When the reaction of Si(OH)3–OSiH3 (model compound for SiO2) with H3PO4 and the H3O⁺ ion that cleaves the Si–O linkage in water (associative mechanism, not the lowest pathway located, 3 additional explicit waters, preformed etchant complex at 1 mol/L) is calculated with LC-ωPBE-D3(BJ)/SMD//B3LYP-D4 (remark: this method missed its lab check), the Gibbs energy barrier at 25 °C (largest rise from the reactants or any minimum reached first) is 80.2 kJ/mol. We ran HSE06 on r²SCAN geometries on an O atom (bonded to 4 In; 2.80 Å from the defect) at an O vacancy holding two H (charge 0; as two H on metals; the missing O was bonded to 2 In and 1 Ga; nearest metals In at 1.8 Å, In at 2.1 Å, Ga at 2.9 Å, In at 3.2 Å and In at 3.5 Å) in amorphous In-Ga-Zn-O (In:Ga:Zn = 10:1:1) (remark: such values missed their lab check; a learned potential made the glass) and found that its quadrupole coupling C_Q of ¹⁷O is 3.45 MHz. We ran r2SCAN meta-GGA on O-site vacancy in amorphous quaternary Ga–Sn–Zn–O, Ga:Sn:Zn = 1:2:4 (remark: a learned potential made the glass; probably too shallow; leaves out levels buried in the valence band; some of its traps are shallow in r2SCAN, and may ionise in a larger cell) and found that its standard deviation over sites of the filled Kohn-Sham defect level (charge 0) is 0.26 eV. When the F-43m ZnTe host with nitrogen incorporated at 1.56% of the tellurium lattice positions (2.8×10²⁰ cm⁻³) (regular array of uncharged dopant atoms, r2SCAN+rVV10-optimized cell of the undoped host, spin-orbit effects omitted) is calculated with LAK on r²SCAN geometries (remark: not checked against measurements), the band velocity relative to the undoped band's (corrected for the array's band folding, at the Fermi surface) is 0.96, the spectral weight kept by the unfolded band (at the Fermi surface) is 96 %, the share of the band on N (at the Fermi surface) is 0.7 % and the share of the band on the replaced atom before doping (at the Fermi surface) is 1.3 %. We ran r²SCAN+rVV10 on SnS-type Pb2SSe monolayer, PbS side up and PbSe side down (uniform polarization switching, lattice not relaxed, at the highest-energy point of the path) (remark: not checked against measurements) and found that its shortest Pb-S distance (Pb with 5 neighbors) is 2.67 Å, its longest Pb-S distance (Pb with 5 neighbors) is 3.19 Å, its shortest Pb-Se distance (Pb with 5 neighbors) is 2.78 Å and its longest Pb-Se distance (Pb with 5 neighbors) is 3.08 Å. We ran HSE06 ΔSCF on r²SCAN+rVV10 geometries on a C atom (bonded to H and 2 O) of intact adsorbed HCOOH on aminated monoclinic HfO2(001), with 3.8 bridging NH2 and 3.8 bridging OH per nm² (coverage 0.95 per nm²) (remark: not checked against measurements; the surface is metastable, as it has a lower form; at best metastable, as a reacted form is lower; less sure, as electrons probably drifted into a level that the hole pulls down) and found that its core-level C 1s binding-energy shift (relative to C bonded to H and 2 O in gaseous HCOOH) is -1.53 eV. When the elementary step CH3CH2CH3* + * → CH3CHCH3* + H* on NiAl(100) with Al termination is calculated with harmonic transition-state theory on rev-vdW-DF2 (remark: this method missed its lab check on barriers), the log10 of the forward rate constant in s⁻¹ (200 °C) is 4.1, the log10 of the forward rate constant in s⁻¹ (300 °C) is 5.4, the log10 of the forward rate constant in s⁻¹ (400 °C) is 6.4, the log10 of the backward rate constant in s⁻¹ (300 °C, per site at unit coverages) is 0.7 and the log10 of the reaction probability per collision from the gas (300 °C) is -7.2. We ran RPBE//r²SCAN+rVV10 on the etch step *RuO2F + *F → RuO2F2(g) (the Ru is an adatom, and takes F from the terrace) on Ru(10-10) with 1.1 F per nm² on its terrace (0.92 nm² cell) (remark: not checked against measurements; a higher saddle may lie on the way; its electronic state is in doubt; r2SCAN+rVV10's magnetism here may be an artefact; the initial surface has a lower form) and found that its activation barrier is 1.51 eV and its overall barrier (largest rise from any state to a later one, desorption included) is 5.09 eV. When the band of the bend of OH bonded to Si (mixed with the motion of the slab's own bonds; the lower in wavenumber of 2 such; one mode per cell) at the reacting site after the step O-HfCl3* + MeNH2 → O-HfCl2(NHMe)* + HCl (earlier: HfCl4 binds at O-H and loses Cl as HCl) on (101) surface of α-cristobalite SiO2 with 4.9 Q³ silanols/nm² (1.6 nm² supercell) is calculated with DFT (PBEsol) (remark: not checked against measurements; another conformer than in r2SCAN+rVV10; the product may have lower forms; less sure, as it couples to atoms that were held; rough, from few k-points), the infrared intensity (per cell, summed over both in-plane directions) is 5.0 km/mol. When an isolated H2 molecule on a perfect, unsupported 1H-MoS2 monolayer is calculated with rev-vdW-DF2 on r²SCAN+rVV10 geometries (remark: r2SCAN+rVV10 missed its lab check on the few such cases measured; one such state, which may not be the lowest), the energy relative to the free gas (dissociated and chemisorbed) is 2.85 eV. We ran DD-RSH-CAM on Nb on Bi's site in rhombohedral Bi2Se3 in R-3m (remark: this method missed its lab check on levels) and found that its emission width at 300 K (hole capture at charge +1) is 0.25 eV. We ran r2SCAN meta-GGA on an In atom (bonded to 6 O; 3.91 Å from the defect) at an O vacancy holding one H (charge +1; as H on metal; the missing O was bonded to 1 In, 1 Ga and 1 Zn; nearest metals Zn at 1.8 Å, In at 2.0 Å, Ga at 2.5 Å, Ga at 3.3 Å and In at 3.7 Å) in non-crystalline InGaZnO4 formed by cooling at 3 kelvin per picosecond (remark: not checked against measurements; a learned potential made the glass; without the cell's charged background, about 0.2 eV higher per unit of positive charge; with the core hole its sign may differ) and found that its initial-state In 1s binding-energy shift (relative to its element's mean in the defect-free film) is -0.15 eV and its initial-state In 1s binding-energy shift (relative to the same atom without the defect) is 0.00 eV. When the reaction Co(acac)3* → Co(CH3C(O)CHC(CH2)O)(acac)2* + H* on Co/Si-terminated CoSi(100) precovered with 2.6 CH3 per nm² (1.56 nm² cell, acac: acetylacetonate) is calculated with r²SCAN+rVV10//rev-vdW-DF2 (remark: the same calculation in rev-vdW-DF2 missed its lab check on clean surfaces' barriers; the slab's lower magnetic state isn't used), the activation barrier from the adsorbed reactant is 0.54 eV and the energy of the transition state less that on the clean surface, both relative to the gas is 0.22 eV. We ran optB88-vdW//rev-vdW-DF2 on the reaction TiCpCl3* → TiCpCl2* + Cl* on Si-terminated C54-TiSi2(111) precovered with 17.6 Ti per nm² (1.36 nm² cell) (remark: the same calculation in rev-vdW-DF2 missed its lab check on clean surfaces' barriers) and found that its energy of the transition state relative to the gas-phase reactant is -4.51 eV. When a surface Ni atom (bonded to 6 Si, and to Ti of the adsorbate; 1.3 Å below the adsorbate-free surface's top heavy atom; one of 2 alike) beside reacted TiI4 (split into I2Ti (on Ni and Si), I (on Si) and I (on Ni)) on pristine NiSi(010) in the Pnma setting with b as the smallest lattice parameter (adsorbate coverage of 0.89 per nm²) is calculated with RPBE ΔSCF on r²SCAN+rVV10 geometries (remark: its lab check passed, but had no case like this; the thin slab distorts; the surface is metastable, as it has a lower form; its calibration, in a metal, may not carry over; other products may be lower), the core-level Ni 2p3/2 binding energy (from the Fermi level, calibrated to one measured line) is 853.17 eV. When the F-43m InSb host with germanium incorporated at 1.56% of the antimony lattice positions (2.3×10²⁰ cm⁻³) (periodically repeated neutral impurities, r2SCAN+rVV10 lattice of the pure host) is calculated with r2SCAN meta-GGA (remark: the same calculation in HSE06 missed its lab check), the change from spin-orbit coupling in the optical effective mass (undoped host with as many holes in rigid bands) is 20 %. We ran binary-encounter-Bethe (BEB) theory on Hartree-Fock orbitals with an ωB97M-V threshold on gaseous Si(OMe)3(dmp) (name: (3-dimethylaminopropyl)trimethoxysilane) (remark: not checked against measurements) and found that its total electron-impact ionization cross section at 10 eV is 0.351 Å², its total electron-impact ionization cross section at 12 eV is 0.764 Å², its total electron-impact ionization cross section at 15 eV is 2.92 Å², its total electron-impact ionization cross section at 20 eV is 8.89 Å², its total electron-impact ionization cross section at 30 eV is 18.9 Å² and its total electron-impact ionization cross section at 50 eV is 28.0 Å². When the reactant complex (RC) for AlH(CH3)2 + CH3CH(CH3)OH → Al(CH3CH(CH3)O)(CH3)2 + H2 (protolysis, gas phase) (in the singlet electronic state) is calculated with ωB97X-D3(BJ), the Al-H distance (bond that the reaction breaks) is 1.61 Å, the Al-H Mayer bond order (bond that the reaction breaks) is 0.94, the H-O distance (bond that the reaction breaks) is 0.97 Å, the H-O Mayer bond order (bond that the reaction breaks) is 0.94, the Al-O distance (bond that the reaction forms) is 1.99 Å and the Al-O Mayer bond order (bond that the reaction forms) is 0.42. When Ge on Y's site next to N on O's site in cubic Y2O3 in Ia-3 (charge -2, on the Y site with 6 O at 2.28 Å) is calculated with r2SCAN meta-GGA (remark: such values missed their lab check), the initial-state O 1s binding-energy shift from the perfect crystal (mean over 2 atoms 3.7 Å from the defect's centre) is -0.49 eV, the initial-state O 1s binding-energy shift from the perfect crystal (one atom 3.8 Å from the defect's centre) is -0.48 eV and the initial-state O 1s binding-energy shift from the perfect crystal (one atom 4.0 Å from the defect's centre) is -1.22 eV. When an O atom (in O2; bonded to O) of reacted O3 (split into O (on N) and O2 (on Si)) on amorphous Si3N4 with 4.3 F and 4.3 NH per nm² (coverage 0.86 per nm²) is calculated with r²SCAN on r²SCAN+rVV10 geometries (remark: one small patch, and a learned potential made the glass; the surface is metastable, as it has a lower form; other products may be lower), the Bader charge of O (ground state) is -0.20 e. When the transition state of the gas-phase protolysis Ru(acac)2(CO)2 + H2O2 → Ru(acac)(OOH)(CO)2 + Hacac (singlet path; Hacac: acetylacetone (enol), acac: acetylacetonate) is calculated with ωB97X-D3(BJ), the magnitude of the imaginary frequency is 111 cm-1 and the total Hirshfeld charge on the first reactant's atoms is 0.09 e. We ran HSE06 ΔSCF on r²SCAN geometries on a Zn–vacancy defect pair (Zn_Cu–V_O) in cuprite cuprous oxide (charge -1, atom: O with 3 Cu at 1.84 to 1.86 Å and 1 Zn at 2.01 Å, 2.0 Å from the defect) (remark: such values missed their lab check) and found that its core-level O 1s binding-energy shift (relative to the perfect crystal) is -1.04 eV. We ran LDA on r²SCAN+rVV10 geometries on a polar o-phase (Pca21) Hf0.5Zr0.5O2 (001) layer between two grounded Si-terminated CoSi2 (001) contacts (8 cation planes thick, ordered alloy, fluorite-type CoSi2 strained to fit the film, abrupt single-domain model, polarization counted from cubic fluorite, with 1/2 N added for each outermost cation at its top interface, polarized away from the top interface) (remark: not checked against measurements; the electrode is strained by up to 5.1%; includes any change in the interface's reconstruction) and found that its energy change from the stoichiometric interface (relative to N2 at 0 K, uncorrected) is -2.01 eV per N added. We ran r²SCAN+rVV10 on rev-vdW-DF2 geometries on an ordered monolayer of the amine C10H6F17N (R-NH2 → RNH2*, R = 1H,1H,2H,2H-perfluorodecyl) on (110) face of bare tantalum (remark: not checked against measurements; a small difference, which magnifies errors) and found that its reaction energy per added molecule (on going from 2.61 to 3.26 per nm², negative if favourable) is -1.6 eV and its reaction energy per added molecule (on going from 3.26 to 3.72 per nm², negative if favourable) is -2.0 eV.